Crystal  System  Functional  Result
hexagonal gallium nitride  defect pair of aluminum substituting for gallium and lithium substituting for gallium, charge 0, spin 1, about C1 symmetry, nucleus: Li with 4 N at 1.92 to 2.32 Å, part of the defect, 2.27 Å from the atom with the most spin  HSE06  isotropic HFCC of ⁷Li -6.67 MHz; ⁷Li dipolar hyperfine coupling T (A∥ = a_iso + 2T) -1.47 MHz; nuclear quadrupole coupling constant of lithium-7 0.43 MHz; asymmetry parameter of the electric-field-gradient (EFG) tensor 0.38; net unpaired spin inside the atomic Voronoi polyhedron 0.057 electrons; integrated s spin density inside the atomic PAW sphere -0.001 electrons
β-gallium oxide  defect pair of iron substituting for gallium and lithium substituting for gallium, charge -1, spin 2, on the Ga site with 4 O at a mean 1.84 Å and the Ga site with 6 O at a mean 2.00 Å, about C1 symmetry, nucleus: Li with 4 O at 1.83 to 2.09 Å, part of the defect, 3.4 Å from the atom with the most spin  DD-PBE0 on HSE06 geometries  isotropic HFCC of ⁷Li 0.28 MHz; ⁷Li dipolar hyperfine coupling T (A∥ = a_iso + 2T) 0.81 MHz; nuclear quadrupole coupling constant of lithium-7 -0.15 MHz; net unpaired spin inside the atomic Voronoi polyhedron 0.002 electrons